First-principles data

Task: estimate the r²SCAN ΔSCF on r²SCAN+rVV10 geometries result for a Cl atom (in Cl2Ta; bonded to Ta) of the adsorbed product of the step O-H* + (O)2TaCl3* → (O)3TaCl2* + HCl (earlier: TaCl5 binds at O-H and loses Cl as HCl, then the grafted group loses Cl as HCl to another O-H) on amorphous SiO2 with 4.1 OH per nm² (coverage 0.69 per nm²) (remark: not checked against measurements; one small patch, and a learned potential made the glass; the surface is metastable, as it has a lower form; the product may have lower forms).
Answer: core-level Cl 2p3/2 binding-energy shift (relative to Cl bonded to Ta in gaseous TaCl5, the mean over its unlike such atoms) -0.21 eV, initial-state part of the Cl 2p3/2 shift (relative to Cl bonded to Ta in gaseous TaCl5, the mean over its unlike such atoms) 0.21 eV and final-state (screening) part of the Cl 2p3/2 shift (relative to Cl bonded to Ta in gaseous TaCl5, the mean over its unlike such atoms) -0.42 eV

Task: estimate the r²SCAN ΔSCF on r²SCAN+rVV10 geometries result for a Cl atom (bonded to Si, and to Hf of the surface) of intact adsorbed SiMe3Cl on clean m-HfO2(-111) (coverage 0.76 per nm²) (remark: not checked against measurements; at best metastable, as a reacted form is lower).
Answer: core-level Cl 2p3/2 binding-energy shift (relative to Cl bonded to Si in gaseous SiMe3Cl) 0.12 eV, initial-state part of the Cl 2p3/2 shift (relative to Cl bonded to Si in gaseous SiMe3Cl) 1.49 eV and final-state (screening) part of the Cl 2p3/2 shift (relative to Cl bonded to Si in gaseous SiMe3Cl) -1.37 eV

Q: What does HSE06 ΔSCF on r²SCAN+rVV10 geometries give for a Cl atom (bonded to Si of the surface) of reacted SiMeCl3 (split into CH3Cl2Si (on Si) and Cl (on Si)) on bare Si(100), with buckled dimers (p(2×2)) (coverage 0.85 per nm²) (remark: not checked against measurements; other products may be lower)?
A: The core-level Cl 2p3/2 binding-energy shift (relative to Cl bonded to Si in gaseous SiMeCl3) is -2.24 eV.

Task: estimate the RPBE ΔSCF on r²SCAN+rVV10 geometries result for a Cl atom (bonded to Ta, and to Ru of the surface; one of 2 alike) of intact adsorbed TaCl5 on uncovered (0001) face of ruthenium (coverage 0.99 per nm²) (remark: not checked against measurements).
Answer: core-level Cl 2p3/2 binding-energy shift (relative to Cl bonded to Ta in gaseous TaCl5, 2.32 Å from its heavy neighbour, after adding the adsorbate-free surface's work function) -1.52 eV

Task: estimate the HSE06 ΔSCF on r²SCAN+rVV10 geometries result for a Cl atom (in Cl3Hf; bonded to Hf, and to Al of the surface) of the adsorbed product of the step O-H* + HfCl4 → O-HfCl3* + HCl on Al2O3 (amorphous, 7.2 surface OH per nm²) (coverage 0.90 per nm²) (remark: not checked against measurements; one small patch, and a learned potential made the glass; the surface is metastable, as it has a lower form; the product may have lower forms).
Answer: core-level Cl 2p3/2 binding-energy shift (relative to Cl bonded to Hf in gaseous HfCl4) -2.53 eV

Q: What does PBEsol ΔSCF on r²SCAN+rVV10 geometries give for a Cl atom (bonded to Si, and to Mo of the surface; one of 3 alike) of intact adsorbed SiCl4 on bare Mo(110) (coverage 0.89 per nm²) (remark: not checked against measurements; at best metastable, as a reacted form is lower)?
A: The core-level Cl 2p3/2 binding-energy shift (relative to Cl bonded to Si in gaseous SiCl4, after adding the adsorbate-free surface's work function) is -1.27 eV.